Computed values

Formula & Case & Functional & Remark & Segregation energy E_seg (zero: solute substituting in bulk NiAl, negative: bound) [eV] \\
\hline
Ni-substituting Mg at the [001] symmetric tilt Σ5 (310) grain boundary in CsCl-type NiAl & solute swapped for a Ni atom 1.2 Å from the plane of the boundary, one per 0.78 nm² of boundary area & r2SCAN & not checked against measurements & -1.13 \\